First-principles data

[r2SCAN] TaS₂, two-dimensional (2D) nanosheet (remark: without LO-TO splitting): maximum zone-center phonon frequency (no LO-TO splitting) = 374 1/cm
[PBEsol] NaLaTi2O6 (R3) (remark: without LO-TO splitting): maximum zone-center phonon frequency (no LO-TO splitting) = 816 1/cm
[PET-OMat-S (machine-learned potential)] FeCoPt4Ni4 (P4mm) (remark: without LO-TO splitting): maximum zone-center phonon frequency (no LO-TO splitting) = 260 1/cm
[r²SCAN+D3(BJ)] monoclinic C₂H₇ClN₄O₅ (P2₁/c), at 2 GPa (remark: without LO-TO splitting): maximum zone-center phonon frequency (no LO-TO splitting) = 3656 1/cm
[PBEsol] tetragonal WUN₄ (P4/mmm), +1% biaxial strain in the (001) plane (remark: without LO-TO splitting): maximum zone-center phonon frequency (no LO-TO splitting) = 720 1/cm
[r2SCAN] tetragonal ordered AlP₀.₅As₀.₅ (P4̄m2), on the lattice of Ga2PAs (remark: without LO-TO splitting): maximum zone-center phonon frequency (no LO-TO splitting) = 453 1/cm
[MACE-MPA-0 (machine-learned potential)] TiNiSi4 (F222) (remark: without LO-TO splitting): maximum zone-center phonon frequency (no LO-TO splitting) = 344 1/cm
[MACE-MPA-0 (machine-learned potential)] Pb3Hg3SeTe5 (Cm) (remark: without LO-TO splitting): maximum zone-center phonon frequency (no LO-TO splitting) = 134 1/cm
[PET-OMat-S (machine-learned potential)] hexagonal PdZr₆Se₂ (P6̄2m) (remark: without LO-TO splitting): maximum zone-center phonon frequency (no LO-TO splitting) = 216 1/cm
[PET-OMat-S (machine-learned potential)] cubic AlFeNbMg (F4̄3m) (remark: without LO-TO splitting): maximum zone-center phonon frequency (no LO-TO splitting) = 372 1/cm
[r²SCAN+D3(BJ)-ATM] rhombohedral ZnSrC₂O₆ (R3̄) (remark: without LO-TO splitting): maximum zone-center phonon frequency (no LO-TO splitting) = 1424 1/cm
[PBEsol] cubic Ga₂Sr₆O (Fm3̄m) (remark: without LO-TO splitting): maximum zone-center phonon frequency (no LO-TO splitting) = 271 1/cm